Simulation summary

Q: What does r²SCAN+rVV10//rev-vdW-DF2 give for bond cleavage in N2H4* yielding NH2NH* and H* on the (10-15) facet of Ru after preadsorption of 1.8 C5H4Et per nm² (1.69 nm² cell) (remark: the same calculation in rev-vdW-DF2 missed its lab check on clean surfaces' barriers; any barrier to entering the layer is left out)?
A: The saddle-point energy with respect to the gaseous reactant is -0.91 eV.